Calculated properties

compound & symmetry & functional & remark & formation energy [eV per atom] & observed \\
\hline
CdIn4As4Se & R3m & DFT (PBE) & - & -0.3 & - \\
ordered Ba0.5Sr0.5ZrO3 & Amm2 & DFT (PBE) & doubtful: it includes the strain energy of another functional's geometry & -3.3 & - \\
3C-SiC & F-43m & DFT (PBE) & doubtful: it includes the strain energy of another functional's geometry & -0.3 & formation enthalpy = -0.325 eV/atom (3C, 298 K) \\
W2Mg3 & Fmmm & SCAN & doubtful: it includes the strain energy of another functional's geometry & 0.4 & - \\
Ag3In5Sn3Sb & Amm2 & DFT (PBE) & doubtful: it includes the strain energy of another functional's geometry & 0.0 & - \\
TiWCo6 & P4/mmm & PET-OMat-S (machine-learned potential) & - & -0.2 & - \\
NiCuAl5 & R3m & DFT (r2SCAN) & doubtful: it includes the strain energy of another functional's geometry & -0.2 & - \\
ordered Hf0.75Ti0.25O2 & I-42m & DFT (r2SCAN) & - & -3.6 & - \\